Calculated properties

| Compound | Symmetry | Method | Remark | Energy difference ΔE with respect to the Pmm2 arrangement having 38% dissimilar-atom pairs [meV atom⁻¹] |
|---|---|---|---|---|
| In5Ga3As8 | Pm | WC | doubtful: it includes the strain energy of another functional's geometry | 3.364 |